First-principles data

Task: estimate the r2SCAN meta-GGA result for Sn2Pd3Ca2 in C2/m.
Answer: interband part of Im ε(ω) at a photon energy of 0.5 eV 57, interband part of Im ε(ω) at a photon energy of 0.75 eV 49, interband part of Im ε(ω) at a photon energy of 1 eV 31, interband part of Im ε(ω) at a photon energy of 1.25 eV 26, interband part of Im ε(ω) at a photon energy of 1.5 eV 20 and interband part of Im ε(ω) at a photon energy of 2 eV 12